With derived from the RPA on the spins' coupling (on r2SCAN+U's orbitals), we obtain for monoclinic VSiO3 (C2/c) a lead of the best antiparallel order over parallel spins by the RPA of 141 meV per magnetic atom.

Calculations on Zn6Fe10S21 (Cm) with r2SCAN meta-GGA yield a formation energy of -0.56 eV per atom.

Calculations on orthorhombic Zn2AlO2(AsO4) (Pbcm) with r2SCAN+rVV10 yield a magnetic moment of 0.00 μB per atom.

Calculations on monoclinic Sr2Cu8Fe6O15 (C2) with r2SCAN+U yield a volume of 14.1 Å³ per atom.